Simulation summary

Q: What does rev-vdW-DF2 give for the reaction H2* → 2 H* on Ni-terminated δ-Ni2Si(100) (axes b < a < c) precovered with 13.4 Si per nm² (1.05 nm² cell)?
A: The hydrogen–hydrogen distance in the transition structure (bond being broken) is 1.00 Å, the imaginary frequency of the transition state (magnitude, rigid slab) is 726 1/cm, the q_ads(TS), net Bader charge is -0.36 e and the zero-point vibrational energy correction to the forward reaction barrier is -0.05 eV.

Q: What does RPBE give for B-doped Σ19 (116)[1-10] symmetric tilt grain boundary in bcc W (one segregated atom for every 0.62 nm² of boundary) (remark: the same calculation in r2SCAN missed its lab check)?
A: The E_seg at the most stable segregation site, relative to an interstitial site in bulk W (negative if bound) is -3.70 eV.